crystal & symmetry & case & method & remark & highest Γ-point phonon frequency [cm⁻¹] \\
\hline
HfSi4TaTi2 & Pm & - & PET-OMAD-S (machine-learned potential) & without LO-TO splitting & 447 \\
Ca2F6Sr & I4/mmm & biaxial ε∥ = -2%, (001) plane & r²SCAN+D3(BJ) & without LO-TO splitting & 431 \\
CoTi & Pm-3m & fixed CoAl cell & MACE-MPA-0 (machine-learned potential) & without LO-TO splitting & 212 \\
C2GePb3 & Pm & - & PET-OMat-S (machine-learned potential) & without LO-TO splitting & 465 \\